compound & theory & remark & out-of-plane height of Li above the monolayer's outer atomic plane in the 0 charge state [Å] & Li Bader charge, charge state 0 [e] & μ$_{spin}$, net, at charge -1 [Bohr magnetons] & shortest Li–Se bond length, charge state -1 [Å] & out-of-plane height of Li above the monolayer's outer atomic plane in the -1 charge state [Å] & Li Bader charge, charge state -1 [e] \\
\hline
isolated lithium adatom on an unsupported 2H-MoSe$_2$ monolayer & HSE06 & such sites, shapes and spins missed their lab check & 1.50 & 0.89 & 2 & 2.42 & 1.43 & 0.88 \\